| crystal | space group | functional | result |
|---|---|---|---|
| LaMg2NbN4 | Pmn21 | r2SCAN | r²SCAN energy gap without spin-orbit interaction 2.84 eV |
| Hf2MoAl | P4/mmm | r2SCAN | Hf 5d contribution to N(E_F) in states per eV per Hf atom 0.52; Mo 4d contribution to N(E_F) in states per eV per Mo atom 0.57; Al 3p contribution to N(E_F) in states per eV per Al atom 0.36 |
| BaSrPd4 | F-43m | r2SCAN | E_f -0.64 eV/atom |
| SrNi4C | P6/mmm | r2SCAN | DOS at E_F 0.59 per eV per atom |
| Y3Mg3Au2Ga | P-62m | r2SCAN | number of electrons in occupied 4p states per Ga atom 3.4; band center ε_4p − E_F of occupied Ga states -2.09 eV |
| NbPSe | Immm | r2SCAN | number of electrons in occupied 4d states per Nb atom 4.2; band center ε_4d − E_F of occupied Nb states -3.68 eV; number of electrons in occupied 3p states per P atom 3.5; band center ε_3p − E_F of occupied P states -4.54 eV; number of electrons in occupied 4p states per Se atom 4.4; band center ε_4p − E_F of occupied Se states -4.06 eV |
| rock-salt ScBi | Fm-3m | r2SCAN+rVV10 | C11 151 GPa; C12 23.5 GPa; C44 26.0 GPa |
| Ti4VFe5 | P4/mmm | r2SCAN | volume 13.3 A^3/atom |
| MgGeP | R-3m | r2SCAN | mean atoms-in-molecules (AIM) basin volume for Mg 6.7 Å³; mean atoms-in-molecules (AIM) basin volume for Ge 23.0 Å³; mean atoms-in-molecules (AIM) basin volume for P 37.9 Å³ |
| K2AcPuO6 | P21/c | r2SCAN+U | maximum spin moment within an atomic sphere 1.28 μB; energy change from the most favourable altermagnetic order to the most favourable competing order -4.1 meV per magnetic atom |
| Cu(C4H4N2)(SCN) | P21 | r2SCAN+rVV10 | mean atoms-in-molecules (AIM) basin volume for Cu 13.8 Å³; mean atoms-in-molecules (AIM) basin volume for C 10.4 Å³; mean atoms-in-molecules (AIM) basin volume for N 14.8 Å³; mean atoms-in-molecules (AIM) basin volume for H 5.7 Å³; mean atoms-in-molecules (AIM) basin volume for S 23.7 Å³ |
| Cs4NaHg3F12 | Im-3m | HSE06 | calculated energy gap for one spin direction 4.00 eV |
| magnetoplumbite-type LaFe12O19 | - | r2SCAN+U | net magnetic moment μ 0.59 μ_B/atom |
| BaPdGaGe2 | I-4m2 | r2SCAN | absorption cross section per particle volume (C_abs/V) for a small sphere immersed in water, 400 to 700 nm 17 μm²/μm³; absorption cross section per particle volume (C_abs/V) for a small sphere immersed in water, 700 to 1350 nm 5.1 μm²/μm³ |
| Tl3PuF7 | Cm | r2SCAN | local magnetic moment on Pu 3.50 μB |
| Ca2ZnSi | P21/m | r2SCAN | Im ε_inter at ħω = 0.5 eV 8.7; Im ε_inter at ħω = 0.75 eV 12; Im ε_inter at ħω = 1 eV 21; Im ε_inter at ħω = 1.25 eV 27; Im ε_inter at ħω = 1.5 eV 31; Im ε_inter at ħω = 2 eV 17 |